First-principles data

## SnCuO2 in P4mm, tetragonal, external pressure of 4 GPa
PBE+D3(BJ) results
average DOS within approximately ±0.2 eV of the Fermi level: 0.495 states/eV per atom
mean Fermi speed: 3.281 10⁵ m/s

## HfSSe in P-3m1, trigonal
PET-OMat-S+D3(BJ) (machine-learned potential) results
elastic tensor component C44: 15.71 GPa
Poisson's ratio νH in the Hill approximation: 0.218

## Ga2Al2PAs3 in P-4m2
PBE results
formation enthalpy: -0.4 eV atom⁻¹

## ZrTiSe4 in P2/m, +3% biaxial strain in the (100) plane, other dimensions held
PBE+D3(BJ) results
remark: doubtful
average DOS within approximately ±0.2 eV of the Fermi level: 0.173 states/eV per atom